First-principles data

[r2SCAN+U+rVV10] RbCuBr₃ in No. 139: EFG tensor eigenvalue Vzz for Rb = 0.33 ×10²¹ V/m², Rb quadrupolar asymmetry parameter ηQ = 0.00, magnitude of the Rb quadrupole coupling constant = 1.06 MHz, max. NQR freq. (Rb) = 0.529 MHz
[r2SCAN] Ba2Pt5Au5 in Pmmm: Bader partial charge averaged over Ba sites = 1.41 e, Bader partial charge averaged over Pt sites = -0.34 e, Bader partial charge averaged over Au sites = -0.23 e
[r2SCAN+U] PbMnOsO₆ in No. 163: volume per atom = 13.1 Å^3/atom
[r2SCAN+rVV10] C₁₉H₁₅O₂P in No. 2: O 2p PDOS per atom integrated over occupied states = 4.5, occupied O 2p band center relative to the valence band maximum = -4.86 eV
[r2SCAN+U] Cs₅Ce₂Cl₁₂ in No. 12: nearest-neighbour Ce–Cl distance = 2.75 Å, nearest-neighbour Cs–Cl distance = 3.35 Å
[r2SCAN+rVV10] C₁₈H₃BF₁₂ in No. 41: volume per atom = 11.3 Å^3/atom
[r2SCAN+rVV10] SrLaCu₂Sb₂ in No. 164: Sb 5s PDOS per atom integrated over occupied states = 1.6, centre of gravity of the occupied Sb 5s states with respect to the Fermi energy = -10.01 eV, Sb 5p PDOS per atom integrated over occupied states = 4.2, centre of gravity of the occupied Sb 5p states with respect to the Fermi energy = -3.05 eV
[HSE06] Li₆NI₂F in No. 59: calculated E_gap = 3.18 eV
[r2SCAN shifted to the HSE06 gap + SOC] KBiTe₂ in No. 166: refractive index n (λ → ∞) = 3.64, optical permittivity ε_opt = 13.3, refractive index at a wavelength of 589 nm = 3.94, birefringence Δn at long wavelengths = 0.691, birefringence Δn at 589 nm = 0.126, E_onset (direct absorption, α = 1/μm) = 1.03 eV
[r2SCAN] NiAsP in No. 31: abs. cross section per particle volume (small sphere in water, 400–700 nm) = 8.4 μm²/μm³, abs. cross section per particle volume (small sphere in water, 700–1350 nm) = 2.6 μm²/μm³
[HSE06] C₉H₁₀N₂O₄S in No. 4: calculated E_gap = 4.63 eV
[r2SCAN+U] nickel ultraphosphate in No. 14: stiffness coefficient c46 = -1.5 GPa